Compound	Space group	Functional	Result
Co2NiCu	P4mm, tetragonal	r²SCAN	D(E_F) 0.54 per eV per atom
ScCoCuAl	F-43m, cubic	r²SCAN	number of electrons in occupied 3d states per Sc atom 2.1; occupied Sc 3d band center relative to the Fermi level -2.26 eV; number of electrons in occupied 3d states per Co atom 7.8; occupied Co 3d band center relative to the Fermi level -2.27 eV; number of electrons in occupied 3d states per Cu atom 9.7; occupied Cu 3d band center relative to the Fermi level -3.69 eV